Simulation summary

formula & case & theory & remark & ⁶⁷Zn quadrupolar coupling constant C_Q [MHz] \\
\hline
amorphous InGaZnO4 & Zn atom (bonded to 4 O; 2.81 Å from the defect) at interstitial H (charge -1; as a hydroxyl; nearest metals Zn at 2.3 Å, In at 2.4 Å, Zn at 2.4 Å, Zn at 2.5 Å and Zn at 2.8 Å) & HSE06 on r²SCAN geometries & such values missed their lab check; a learned potential made the glass; it may ionize in a larger cell; metals trap two of the electrons, and in HSE06 such forms are almost never as stable as charge +1; includes a lasting rearrangement of the glass & 18.2 \\